Simulation summary

1. B segregant at the Ti-terminated Cu(111)/TiN(111) coincidence interface, solute in place of Cu, 1.1 Å away from the interface plane, areal density one solute per 0.66 nm², 4:3 cell matching, rotation angle 30°, TiN in-plane strains of -2.4% and -2.4%: DFT (r2SCAN) (remark: not checked against measurements; an idealized interface, with no sites tried inside the TiN) E_seg vs. interstitial solute in bulk Cu (E_seg < 0: segregation favored) -1.05 eV